Simulation summary

PBEsol ΔSCF on r2SCAN+rVV10 geometries run on pristine monoclinic HfO₂(001), surface Hf atom (bonded to 5 O and H; 0.9 Å below the adsorbate-free surface's top heavy atom; one of 2 alike) beside reacted GeH4 (split into GeH3 (on O) and H (on Hf)), coverage 0.95 per nm² (remark: its lab check passed, but had no case like this; the surface is metastable, as it has a lower form; its calibration, in a metal, may not carry over; other products may be lower; less sure for a transition metal in a compound) finished: EB(Hf 4f7/2) (adsorbate-free surface E_vac = 0, calibrated to one experimental line) = 21.76 eV